{"formula": "Ba2SrRuO6", "sg": "Fm-3m", "xc": "MS-PBEl", "E_form [eV/atom]": -2.06}
{"formula": "CaCoSb2", "sg": "P4/nmm", "case": "at 6 GPa", "xc": "DFT-LDA", "net spin moment [μB per atom]": 0.13}
{"formula": "Cs6H4ClF", "sg": "C2/m", "xc": "r2SCAN+D3(BJ)", "V/N [Å^3/atom]": 32.4}
{"formula": "CoPdNi", "sg": "Imm2", "xc": "MACE-MPA-0 (machine-learned potential)", "frequency of the lowest Γ-point optical mode (negative values denote imaginary frequencies) [cm^-1]": 137.2}
{"formula": "D022 ZrAl3", "sg": "I4/mmm", "xc": "optB88-vdW", "V/N [Å^3/atom]": 18.0}
{"formula": "Nb2CoAl4", "sg": "Cm", "case": "ferromagnetically ordered", "xc": "DFT (r2SCAN)", "lattice constant a [angstrom]": 10.55, "b lattice parameter [angstrom]": 2.965, "lattice constant c [angstrom]": 7.026, "mass per unit volume [g/cm³]": 5.436, "⟨dNN⟩ [angstrom]": 2.611, "angle between the a and c axes of the conventional cell [°]": 101.5}
{"formula": "MnFePtNi5", "sg": "Amm2", "case": "+2% uniaxial strain along [100]", "xc": "PET-OMat-S (machine-learned potential)", "strain-induced change in total energy [meV per atom]": 2.241, "uniaxial normal stress (compression negative) [GPa]": 3.080}
{"formula": "Ag3CuS2", "sg": "I41/a", "case": "ε_biax = +0.8% in the (001) plane", "xc": "DFT (PBEsol)", "remark": "doubtful", "harmonic average of the effective mass of holes over crystal directions [m_e]": 0.588}